DFT results

AlN(10-10) surface terminated by one NH2 per top-layer Al and one H per top-layer N, reaction N-H* + N-Hf(NH2)3* → (N)2Hf(NH2)2* + NH3 (condensation; following N-H* + HfCl4 → N-HfCl3* + HCl and then N-HfCl3* + NH3 → N-HfCl2(NH2)* + HCl and then N-HfCl2(NH2)* + NH3 → N-HfCl(NH2)2* + HCl and then N-HfCl(NH2)2* + NH3 → N-Hf(NH2)3* + HCl; the grafted Hf is bonded to one NH and one NH2 of the surface), 0.93 nm² supercell
functional: transition-state theory on HSE06-D3(BJ)//r2SCAN+rVV10
remark: not checked against measurements; the products lie above the transition state
common logarithm of the reaction rate constant over the barrier (s⁻¹) at T = 100 °C: 7.2
common logarithm of the reaction rate constant over the barrier (s⁻¹) at T = 200 °C: 8.3
common logarithm of the reaction rate constant over the barrier (s⁻¹) at T = 300 °C: 8.9
common logarithm of the reaction rate constant over the barrier (s⁻¹) at T = 400 °C: 9.4

bare Ru(0001), reaction SiMe3* → SiMe2* + Me* (further dissociation; following SiMe3(NMe2) → SiMe3* + NMe2*; the grafted Si is bonded to three Ru of the surface), 1.01 nm² cell
functional: RPBE//r2SCAN+rVV10
remark: not checked against measurements
activation energy: 0.23 eV
reverse activation barrier Ea(rev): 0.29 eV

hydrogenated amorphous silicon nitride (SiN:H) with 20% H (modelled as Si44N62H26), one CH4 molecule, at one cell's bottleneck, in a ring of 6 Si and 6 N atoms, centred 1.58 Å from the nearest atom of the undisturbed glass, closest contact H to H 1.75 Å
functional: r2SCAN on r2SCAN+rVV10 geometries
remark: not checked against measurements; the glass is a bond-switching model
percolation barrier for permeation through the glass, measured from the free gas: 4.63 eV
overall diffusion barrier along the optimal minimum-energy path (MEP) through the glass, referenced to the lowest-energy site: 3.82 eV

Si–O bond cleavage in Si(OH)F2-OSiH3 (a cluster model of SiO2) by aqueous F⁻ in the presence of NH4⁺, 3 additional explicit water molecules, 1 M preassociated etchant, associative pathway
functional: r2SCAN-D4/SMD//B3LYP-D4
remark: this method missed its lab check
overall free-energy barrier ΔG‡ (25 °C, largest climb from the reactants or any earlier minimum): 45.3 kJ mol⁻¹
log10 of the Eyring rate constant per bond (s⁻¹) at 25 °C and 1 M preassociated etchant: 4.9

melt-quenched amorphous InGaZnO4 (quench rate 3 K/ps), O atom (neighbours Zn at 1.92 Å (which has 4 O), Zn at 1.96 Å (4 O), In at 2.27 Å (5 O), In at 2.27 Å (6 O); 2.49 Å from the defect) at an O vacancy (charge +2; the missing O was bonded to 2 In and 1 Zn; nearest metals In at 2.2 Å, Zn at 2.5 Å, Ga at 2.9 Å, In at 3.4 Å and Zn at 3.5 Å)
functional: HSE06 on r2SCAN geometries
remark: such values missed their lab check; a learned potential made the glass; the sign means little, as η is near 1
oxygen-17 quadrupolar coupling C_Q: 4.21 MHz
η (EFG): 0.96

silanol-terminated SiO2(101) in the α-cristobalite structure, αOH = 4.9 OH/nm² (single silanols only), reaction O-AlMe2* + H → O-AlMe(CH2)* + H2 (hydrogen abstraction by a radical; following O-H* + AlMe3 → O-AlMe2* + CH4; the grafted Al is bonded to one O and one OH of the surface), 1.63 nm² supercell
functional: ωB97M-V//r2SCAN+rVV10
remark: not checked against measurements
adsorption energy prior to reaction, negative for binding: 0.07 eV
E(separated products) − E(separated reactants): -0.11 eV
pre-desorption reaction energy, from separated reactants to adsorbed products: -0.20 eV
E_des of the gaseous product: 0.08 eV

H/Si(001)-(2×1) with ε∥ = −1.5%, reaction H* + H* → H2(g) (recombinative desorption) at the two atoms of one dimer (Si-H and Si-H), 2.29 nm² supercell
functional: rev-vdW-DF2//r2SCAN+rVV10
remark: not checked against measurements
reaction energy with products at infinite separation: 1.96 eV
pre-desorption reaction energy (to adsorbed products): 1.89 eV
E_des of the gaseous product: 0.07 eV

polar orthorhombic (Pca21) ZrO2 with La on 6.25% of the cation sites and compensating vacancies on 1.56% of the O sites, (001) film at -3% biaxial strain, one quasi-random Zr30La2O63 cell, single domain, axis 1 the long one and 3 along the polarization as counted from fluorite
functional: DFT (LDA)
remark: not checked against measurements
stiffness coefficient C44: 81 GPa
stiffness coefficient C55: 89 GPa
stiffness coefficient C66: 128 GPa

a free-standing (001) film of 6 cation layers cut from tetragonal (P42/nmc) Hf0.5Zr0.5O2, indexed on a 3.6 × 3.6 × 5.2 Å cell, Hf and Zr in alternate planes, with 2 NH3 taken up on each face per 26 Å² cell
functional: LDA on r2SCAN+rVV10 geometries
remark: not checked against measurements; it may have no barrier to the lower form; only metastable
surface energy γ (mean of both faces, relative to the crystal and free NH3 at 0 K): 0.20 J/m²
energy above the monoclinic bulk (space group P21/c), with NH3 referenced to the free molecule at 0 K: 137.5 meV per cation
ΔE_ads per NH3 vs. the bare slab (exothermic if negative): -1.204 eV

substrate-free brookite-type TiO2 film ((001) orientation, 6 cation layers), clean slab, indexed to a 9.2 × 5.4 × 5.1 Å bulk cell
functional: r2SCAN+rVV10
remark: the same calculation in HSE06 missed its lab check; the k-mesh can miss a band edge
IP (bulk VBM, average of both sides): 7.47 eV

HF2⁻-mediated Si–N bond scission in the SiCN model cluster Si(CH3)2(NH2)-NHSiH3 in water, 3 additional explicit water molecules, 1 M etchant, associative mechanism
functional: ωB97M-V/C-PCM//B3LYP-D4
remark: this method missed its lab check; in ωB97M-V/SMD it lies below a neighboring minimum, so is no barrier from that side
relative Gibbs energy of TS2 (2 H transfers, 25 °C, separated reactants = 0): 73.1 kJ mol⁻¹
Gibbs free energy change from the isolated reactants to the third transition state (coupled Si-N cleavage and H transfer) at 25 °C: 68.8 kJ mol⁻¹

porous organosilicate glass (SiCOH) with a CH3:Si ratio of 2:3 (Si27C18O45H54 model), one NH3 molecule, energetically preferred site in one glass model, centered 2.56 Å from the nearest atom of the unperturbed network, closest approach H–O at 2.30 Å, guest at rest
functional: r2SCAN+rVV10
remark: the glass is a bond-switching model
molecular Bader charge: 0.01 e
internuclear distance of the longest bond in the molecule: 1.021 angstrom
maximum atomic displacement of the glass: 0.33 angstrom
glass-network distortion energy ΔE_dist: 0.03 eV

NbF5 + HCl → NbClF4 + HF (gas-phase protonolysis)
functional: ωB97M-V//ωB97X-D3(BJ)
remark: this method missed its lab check on activation energies; the saddle lies below the separated products
enthalpy of the singlet transition state relative to the separated reactants at 298 K: 25.7 kJ mol⁻¹

reaction RhH(CO)4(g) + e⁻ → Rh(CO)4⁺(g) + H(g) + 2e⁻
functional: ωB97M-V//ωB97X-D3(BJ)
remark: not checked against measurements
0 K thermochemical limit for the reaction: 9.32 eV

Ta((CH3)3CN)(NH2) adsorbed on N-terminated ε-TaN(10-11)
functional: rev-vdW-DF2
remark: this method missed its lab check
formation energy (reference phases: Ta(s), CH4(g), NH3(g), H2(g)): -0.21 eV

the gas-phase dissociative electron attachment e⁻ + La(tBu)Cl2 → La(tBu)Cl + Cl⁻
functional: ωB97M-V//ωB97X-D3(BJ)
remark: not checked against measurements
0 K thermochemical limit for the reaction: 1.88 eV

InCp adsorbed on hydroxylated wurtzite ZnO(10-10), with 3.0 terminal OH, 3.0 bridging OH and 3.0 H2O per nm², coverage 0.75 per nm², intact
functional: ωB97M-V//r2SCAN+rVV10
remark: not checked against measurements
electronic adsorption energy ΔE_ads, exothermic negative: -0.55 eV

a free-standing (112) film of 8 cation layers cut from tetragonal (P42/nmc) HfO2, indexed on a 3.6 × 3.6 × 5.2 Å cell, in-plane lattice relaxed, with areas as cut, bare
functional: one-shot HSE06 on r2SCAN+rVV10 orbitals and geometries
remark: not checked against measurements; the film left that phase as it relaxed, and what it became depends on the search
surface excess energy per unit area relative to the parent crystal, averaged over both sides: 1.126 J/m²
energy above the bulk monoclinic (P21/c) polymorph: 475.0 meV per cation

aqueous equilibrium [NbO(OH)4(H2O)]⁻ ⇌ [NbO2(OH)3]²⁻ + H2O + H⁺
functional: r2SCAN-D4/SMD//B3LYP-D4 with no outer waters and a literature proton hydration energy
remark: the same calculation in ωB97M-V/SMD missed its lab check; the method's mean absolute error on like measurements is 4.0 log units
pKa (25 °C): 16.1

ZrSi (No. 63), single Si self-diffusion hop by the vacancy mechanism, jump vector (0, 0, -1) in fractional coordinates, jump length 3.76 Å
functional: r2SCAN + a wind-force scattering model
remark: this method missed its lab check; its sign is often wrong in transition metals
electromigration wind-force coefficient K, Z*_wind × ρ, with j parallel to the jump vector (negative = force in the direction of electron flow): 209 μΩ-cm

bare Mo(110), ordered monolayer of the alkyne C20H38 (R-C≡CH → RCC* + ½ H2, R = octadecyl)
functional: r2SCAN+rVV10 on rev-vdW-DF2 geometries
remark: this kind of calculation missed its lab check
grafting density σ with minimum energy per molecule (σ = 3.58, 4.09 or 4.77): 3.58 molecules/nm²

a-InGaZnO (In:Ga:Zn = 4:1:1), O atom (bonded to 1 In and 2 Zn; to 2 In and 1 Zn without the defect; 2.90 Å from the defect) at an O vacancy holding two H (charge 0; as two H on metals; the missing O was bonded to 3 In and 1 Zn; nearest metals In at 2.1 Å, In at 2.1 Å, In at 2.1 Å, In at 3.3 Å and In at 3.8 Å)
functional: HSE06 on r2SCAN geometries
remark: such values missed their lab check; a learned potential made the glass; includes a lasting rearrangement of the glass
oxygen-17 quadrupolar coupling C_Q: 2.59 MHz

Ga–Sc co-doped polar o-phase ZrO2 (Pca2_1) with Ga on 6.25% and Sc on 6.25% of cation sites, compensated by vacancies on 3.12% of O sites, unstressed, a single quasi-random Zr28Ga2Sc2O62 supercell, uniform P reversal in which polar and spacer layers trade places
functional: HSE06 on r2SCAN+rVV10 geometries
remark: the polar phase is strongly distorted
theoretical energy band gap (at the transition state): 4.53 eV

N_2O≡Si dangling bond near the Si(001)/Si2N2O interface, 3.4 Å into the amorphous Si2N2O from interface 2, total charge 0, reaction: Si-H → bare Si + H on a nearby anion
functional: r2SCAN + transition-state theory with a kT/h prefactor
remark: one path at one site in one model; a route with other bond changes is lower; not checked against measurements
log₁₀ of the forward reaction rate (s⁻¹) including zero-point energy at 125 °C: -24.5
log₁₀ of the forward reaction rate (s⁻¹) including zero-point energy at 400 °C: -9.0
decadic logarithm of the ZPVE-corrected rate constant of the reverse reaction in s⁻¹ at 125 °C: 9.2
decadic logarithm of the ZPVE-corrected rate constant of the reverse reaction in s⁻¹ at 400 °C: 10.9

Al-terminated RuAl(100) slab with one I atom substituted for Al in its uppermost atomic plane
functional: r2SCAN+rVV10 on rescaled rev-vdW-DF2 geometries
remark: the same calculation in rev-vdW-DF2 missed its lab check on pure metals; metastable, as the impurity lies lower away from the site
substitutional formation energy E_f (μ_I from gaseous HI minus 1/2 H2, μ_Al from bulk solid Al): 1.26 eV
segregation energy E_seg with respect to the same type of site at a depth of 5.8 Å (negative if this site is favoured): -1.98 eV

isolated Cl adatom on clean β-Mo2N(001)
functional: r2SCAN+rVV10
remark: this method missed its lab check on barriers; the slab's magnetism may be an artefact
adatom migration barrier for hopping in the most favourable direction: 0.209 eV
Ea for hopping along the second-fastest diffusion direction: 0.258 eV

a-InGaZnO (In:Ga:Zn = 2:3:1) with one O atom replaced by Cl, O site with bond lengths of 1.94, 2.06 Å (O–Ga) and 2.23, 2.37 Å (O–In) before defect formation, εF at the CBM, μ = ½E(Cl2) and ½E(O2)
functional: DD-PBE0
remark: a learned potential made the glass; not checked against measurements; one site in one model
E_f (q = +1): 2.54 eV

alpha-Al2O3 (No. 167), H_i-O_i complex, most stable configuration of each charge state
functional: DFT-r2SCAN
remark: not checked against measurements
lowest diagonal component of the elastic dipole tensor in its principal axes, for charge state +1 and a Fermi level at the valence band edge (positive if it swells the crystal): 10.9 eV
P2 (principal elastic dipole components ordered P1 ≤ P2 ≤ P3, positive = expansive), q = +1, EF = E_VBM: 17.5 eV
elastic dipole tensor, max. principal value (q = +1, EF at VBM, > 0 for expansion): 25.1 eV

gas-phase dissociation GeMe3(CH2Ph)⁺ → GeMe3⁺ + CH2Ph
functional: ωB97M-V//ωB97X-D3(BJ)
remark: not checked against measurements
dissociation energy D_0: 1.46 eV

clean W(110), reaction [S]* + Hf(MeCp)2Me(OMe) → Me* + [S]Hf(MeCp)2(OMe)* (Hf(MeCp)2Me(OMe) = methoxo(methyl)bis(methylcyclopentadienyl)hafnium) at a full inhibitor layer of butanethiol (bound by BuSH → C4H9* + S* + ½ H2; 2.7 per nm²), surface cell area 1.48 nm²
functional: optB88-vdW//r2SCAN+rVV10
remark: not checked against measurements
adsorbed-product state energy with respect to the isolated reactants: 0.04 eV
E(separated products) − E(separated reactants): 3.45 eV

gaseous Nb(NEt2)3, name: tris(diethylamido)niobium
functional: r2SCAN-D4//ωB97X-D3(BJ)
remark: not checked against measurements
vertical IP: 5.25 eV
IP_ad (cation rearranges during geometry optimization): 4.74 eV
adiabatic electron affinity: 0.28 eV
first VDE of the corresponding monoanion: 0.82 eV

gas-phase dissociative ionization e⁻ + FeCpMe(CO) → FeMe(CO)⁺ + Cp + 2 e⁻
functional: PBE0-D3(BJ)//ωB97X-D3(BJ)
remark: not checked against measurements
0 K thermochemical limit for the reaction: 10.24 eV